DFT results

With r²SCAN, we obtain for orthorhombic ordered ZrGa$_{1.5}$Al$_{1.5}$ [Pmmm, no. 47] a spectral extent of optical hyperbolicity of 0.00 eV and an average interband dielectric loss factor ε″ over the 800–2500 nm band of 35.

Calculations on orthorhombic Sc$_5$Ir$_6$Al [Immm, no. 71] with r²SCAN yield a spectral extent of optical hyperbolicity of 0.00 eV and an average interband dielectric loss factor ε″ over the 800–2500 nm band of 68.

With r²SCAN, we obtain for Y3PdSn3Ge2 [P-62m] a spectral extent of optical hyperbolicity of 0.00 eV and an average interband dielectric loss factor ε″ over the 800–2500 nm band of 37.

With r²SCAN, we obtain for tetragonal Ni$_5$SiB [P4/mmm, no. 123] a spectral extent of optical hyperbolicity of 0.00 eV and an average interband dielectric loss factor ε″ over the 800–2500 nm band of 42.

With r²SCAN, we obtain for AcNiZn [P-6m2] a spectral extent of optical hyperbolicity of 0.00 eV and an average interband dielectric loss factor ε″ over the 800–2500 nm band of 45.

With r²SCAN, we obtain for orthorhombic SrZnIn$_2$ [Cmcm, no. 63] a spectral extent of optical hyperbolicity of 0.00 eV and an average interband dielectric loss factor ε″ over the 800–2500 nm band of 24.

Calculations on Pd2Se3 [C2/m] with r²SCAN yield a spectral extent of optical hyperbolicity of 0.00 eV and an average interband dielectric loss factor ε″ over the 800–2500 nm band of 36.

Calculations on Au4InSnSb2 [I4/mmm] with r²SCAN yield a spectral extent of optical hyperbolicity of 0.00 eV and an average interband dielectric loss factor ε″ over the 800–2500 nm band of 33.

Calculations on tetragonal Ca$_2$Rh$_4$GeP$_3$ [P$\bar{4}$m2, no. 115] with r²SCAN yield a spectral extent of optical hyperbolicity of 0.00 eV and an average interband dielectric loss factor ε″ over the 800–2500 nm band of 41.

Calculations on Co3Cu2Ho [P6/mmm] with r²SCAN yield a spectral extent of optical hyperbolicity of 0.00 eV and an average interband dielectric loss factor ε″ over the 800–2500 nm band of 41.

With r²SCAN, we obtain for SrAg2Zn3 [P6/mmm] a spectral extent of optical hyperbolicity of 0.00 eV and an average interband dielectric loss factor ε″ over the 800–2500 nm band of 28.

Calculations on orthorhombic La$_3$CuZn$_2$ [Cmmm, no. 65] with r²SCAN yield a spectral extent of optical hyperbolicity of 0.00 eV and an average interband dielectric loss factor ε″ over the 800–2500 nm band of 31.